## B₆NSb₅ (space group No. 156)
PET-OMat-S (machine-learned potential) results
formation energy: 0.58 eV/atom

## CdCl2 (space group R-3m), -1% uniaxial strain along [11-20]
PBE+D3(BJ) results
remark: without LO-TO splitting
highest zone-center phonon frequency: 225 cm-1

## TlPbI3 (space group Pm-3m), at 2 GPa
GGA-PBE results
mean electron effective mass: 0.14 m_e

## ordered PbSe₀.₅Te₀.₅ (space group No. 10), P2/m-type ordering
LDA results
remark: doubtful: it includes the strain energy of another functional's geometry
energy relative to the Pm order: 0.035 meV/atom

## VN (space group Fm-3m), at 10 GPa
GGA-PBEsol results
density of states within about 0.2 eV of the Fermi level: 0.786 states/eV per atom
mean Fermi velocity: 4.687 10⁵ m/s

## AgCuCl2 (space group R-3m)
GGA-PBE results
remark: doubtful: the gap is so narrow that the bands may be crossed or inverted
computed smallest direct gap: 0.062 eV

## Ni₃Au₂Cd₃ (space group No. 47)
GGA-PBE results
lowest optical phonon at the zone centre (negative if imaginary): 56.29 cm⁻¹

## GeSb₂Se₂Te₂ (space group No. 166), at 1 GPa
MACE-MPA-0 (machine-learned potential) results
volume: 26.7 Å³/atom

## HfSi₃O₈ (space group No. 10)
PET-MAD-S 1.6+D3(BJ) (machine-learned potential) results
volume: 8.8 Å³/atom

## YAgMg (space group No. 189)
r²SCAN results
elastic constant C33: 74.57 GPa
elastic constant C44: 20.20 GPa
Poisson's ratio (Hill average): 0.357
longitudinal speed of sound in a polycrystal: 3.812 km/s
transverse speed of sound in a polycrystal: 1.800 km/s
elastic Debye temperature: 210.6 K

## siderite (FeCO₃), +1% isotropic strain within the (112̄0) plane
GGA-PBEsol results
net magnetic moment: 0.80 μB/atom

## Hf2PbSiO8 (space group I-4m2)
GGA-PBE results
remark: doubtful: it includes the strain energy of another functional's geometry
formation energy: -2.45 eV/atom

## Sc₄In₃N₇ (space group No. 166), R3̄m-type order, 43% pairs of dissimilar atoms
GGA-PBE results
mean electron effective mass: 0.73 m_e

## Ge2Si3 (space group R3m), -2.4% biaxial strain in the (0001) plane
MACE-MPA-0 (machine-learned potential) results
volume: 20.8 Å³/atom

## CuBiO₂ (space group No. 156), at 8 GPa
GGA-PBE results
volume: 15.3 Å³/atom

## Hg₃S₂Se (space group No. 8)
MACE-MPA-0 (machine-learned potential) results
shear modulus (Hill average): 13.48 GPa
Young's modulus (Hill average): 36.69 GPa
Poisson's ratio (Hill average): 0.361
longitudinal speed of sound in a polycrystal: 2.922 km/s
transverse speed of sound in a polycrystal: 1.363 km/s
elastic Debye temperature: 149.7 K

## NiHI (space group No. 194)
SevenNet-0 (machine-learned potential) results
remark: doubtful: it relaxed to a cell whose proportions differ from the given one's by over 8%
formation energy: 0.01 eV/atom

## Hf₄Ni₃Sb₂As₆ (space group No. 115)
GGA-PBE results
largest spin moment on one atom: 0.000 μB

## Ca₃Pb (space group No. 221), -1.6% uniaxial strain parallel to [001]
r²SCAN results
remark: doubtful
density of states within about 0.2 eV of the Fermi level: 0.139 states/eV per atom

## rock-salt LiCl
r²SCAN results
remark: doubtful
mean distance to the nearest neighbour: 2.559 Å
shortest distance from Cl to its first shell of neighbours: 2.559 Å
longest distance from Cl to its first shell of neighbours: 2.559 Å

## In₄N₃Cl₃ (space group No. 8), -0.5% isotropic strain within the (001) plane
GGA-PBEsol results
longest distance from Cl to its first shell of neighbours: 2.817 Å
strain normal to the (001) plane: 0.664 %

## TaNbN2 (space group Imm2)
LDA results
volume: 10.5 Å³/atom

## EuZnAlP₂ (space group No. 11), +2.25% uniaxial strain parallel to [010]
GGA-PBE results
longest distance from Zn to its first shell of neighbours: 2.553 Å
mean transverse strain: -0.631 %

## ordered PdTe₀.₅Se₀.₅S (space group No. 4), at 4 GPa
rVV10 results
longest distance from S to its first shell of neighbours: 2.615 Å
change in volume: -11.90 %

## MgCo₆Sn₆ (space group No. 191)
r²SCAN results
volume: 15.8 Å³/atom

## Fe4Co3Ni (space group P4/mmm), +1% uniaxial strain along [110]
WC results
density of states within about 0.2 eV of the Fermi level: 1.059 states/eV per atom
spin polarisation near the Fermi level: -71.54 %
largest spin moment on one atom: 2.783 μB

## antiperovskite La₃InO (space group No. 221)
r2SCAN+rVV10 results
Poisson's ratio (Hill average): 0.259
longitudinal speed of sound in a polycrystal: 4.278 km/s
transverse speed of sound in a polycrystal: 2.440 km/s
elastic Debye temperature: 272.6 K

## KNbSe₃ (space group No. 160)
MACE-MPA-0+D3(BJ) (machine-learned potential) results
lowest optical phonon at the zone centre (negative if imaginary): 33.60 cm⁻¹

## ordered W₀.₂₅Mo₀.₇₅S₀.₇₅Se₁.₂₅ (space group No. 156), applied [0001]–[11̄00] shear of +4.5%
PBE+D3(BJ) results
remark: doubtful: the gap is so narrow that the bands may be inverted
hole mass (harmonic mean over directions): 1.129 m_e

## C14 HfAl2 (space group P63/mmc), +3% biaxial strain in the (0001) plane
AM05 results
remark: doubtful: the average over energy may be far from the value at the Fermi level itself, and can even change the other way
density of states within about 0.4 eV of the Fermi level: 0.419 states/eV per atom

## Sr₂ZrSnO₆ (space group No. 12), +1.5% biaxial (001) strain at constant perpendicular cell length
GGA-PBE results
mean distance to the nearest neighbour: 2.201 Å
shortest distance from Sn to its first shell of neighbours: 2.109 Å
longest distance from Sn to its first shell of neighbours: 2.110 Å

## tetragonal GeO₂, -1% isotropic strain within the (001) plane
PBE+D3(BJ)-ATM results
hole mass (harmonic mean over directions): 1.316 m_e
energy relative to the unstrained cell: 2.051 meV/atom
mean in-plane stress, positive in tension: -3.569 GPa